Simulation summary

aqueous [Ru(C3H4N2)(OH)(H2O)4]⁺ ion, octahedral, singlet, ligand bound by 1 ring N, protonated at ring N; ligand, in any protonation state: pyrazole by ωB97M-V/SMD//B3LYP-D4 with no outer waters → Wiberg bond order from Ru to the ligand's ring N 0.47, Wiberg bond order from Ru to hydroxide 0.44, lowest Wiberg bond order from Ru to water 0.23, highest Wiberg bond order from Ru to water 0.28
perovskite BaTiO3 with 1 V_Ti + 2 V_O per 8 f.u., minimum-energy configuration among those sampled, fully optimized, Cm symmetry, a ≤ b ≤ c in pseudocubic notation by r2SCAN+rVV10 (remark: not checked against measurements; the cell is polar, so this may be a frozen ferroelectric's response; includes local shifts around the defects) → ionic polarization from formal charges 14.1 μC/cm²
the reaction H2O* + F* → HF* + OH* on Ir(211) by optB88-vdW//rev-vdW-DF2 (remark: the same calculation in rev-vdW-DF2 missed its lab check; the saddle is mainly another motion than the bond's breaking) → activation barrier from the separately adsorbed reactants 0.28 eV
corundum (alumina), substitutional Li on the Al site, charge state -2, free-carrier scattering neglected, defect concentration 1 × 10²⁰ cm⁻³ by HSE06 (partly with r2SCAN force constants) + T-matrix and Boltzmann transport (remark: the same calculation in r2SCAN missed its lab check on dopants that give free carriers; the defect's scattering is probably a little low) → mean phonon-defect scattering rate (2 THz) 0.32 ns⁻¹, mean phonon-defect scattering rate (3 THz) 1.4 ns⁻¹, mean phonon-defect scattering rate (4 THz) 4.0 ns⁻¹, mean phonon-defect scattering rate (6 THz) 26 ns⁻¹, mean phonon-defect scattering rate (8 THz) 73 ns⁻¹, mean phonon-defect scattering rate (12 THz) 140 ns⁻¹
Ru interstitial in a-Zr2Al2O7, in charge state +2, mean value across supercells by DFT (r2SCAN) (remark: a learned potential made the glass) → Bader charge of Ru (at the start of migration) 1.05 e, net spin moment (at the start of migration) 0 μB, distance from Ru to its nearest atom (at the start of migration) 2.04 Å, strain energy of the glass (at the start of migration) 1.98 eV
cuprite cuprous oxide, interstitial Si atom by hybrid DFT (HSE06) (remark: a lower state may be missing; spin-orbit coupling matters here, and is left out; a charge may not be stable; this method missed its lab check) → transition level above valence band (+2/+1) 0.09 eV, transition level below conduction band (+2/+1) 1.95 eV
gas-phase ion-pair formation e⁻ + GaH(NMe3) → GaH⁻ + NMe3⁺ + e⁻ by ωB97M-V//ωB97X-D3(BJ) (remark: not checked against measurements) → thermochemical threshold energy at 0 K 8.24 eV
gas-phase reaction GeEtCl3 → GeCl3 + Et by a collision-limit estimate on PBE0-D3(BJ) (remark: not checked against measurements) → log10 of an upper bound on the high-pressure rate constant in s⁻¹ (200 °C) -13.9, log10 of an upper bound on the high-pressure rate constant in s⁻¹ (300 °C) -8.0, log10 of an upper bound on the high-pressure rate constant in s⁻¹ (400 °C) -3.9
rutile TiO2 with 2 Nd for Ti and 1 O vacancy in 16 formula units, lowest arrangement found, stress-free, space group P1, the ideal rutile cell's axes a ≤ b, single domain at 0 K and fixed strain by DFT (PBEsol) (remark: the same calculation in r2SCAN+rVV10 missed its lab check; the rutile cell is partly reconstructed; the rutile cell can't hold a distortion that may lower it; the cell is polar, so this may be a frozen ferroelectric's response; undoped rutile TiO2 comes out much too soft) → lowest principal static permittivity 37.5, middle principal static permittivity 65.1, highest principal static permittivity 100
monoclinic hafnium oxide, substitutional Te on the O site, O site with 3 Hf ligands, mean bond length 2.08 Å, net spin moment 0 μB when the charge is 0 and 1 μB when it is -1 by DFT (r2SCAN) (remark: such energies were too low in their lab check) → vertical photoionization energy (electron release from charge -1) 0.85 eV
SiCl2(OH)(CH2CH2CH3)···SiCl(OSiH3)3 product complex formed from SiCl3(CH2CH2CH3) and Si(OH)(OSiH3)3 in the gas phase, singlet; second reactant: a molecular model of a lone silanol; surface modeled: silica by ωB97M-V//ωB97X-D3(BJ) (remark: not checked against measurements) → enthalpy at 298 K relative to the separated reactants -34.4 kJ/mol
third intermediate in the aqueous cleavage of the Si-Ge bond of SiHF2-GeH3 (a cluster model of SiGe) by F⁻, 3 further explicit waters, etchant at 1 mol/L, associative path; at this point: with the bond broken and a new group on the center by ωB97M-V/SMD//B3LYP-D4 → intrinsic atomic orbital charge on the central Si 1.80 e, intrinsic atomic orbital charge on the leaving Ge -0.37 e, Si-O Wiberg bond order (new bond) 0.57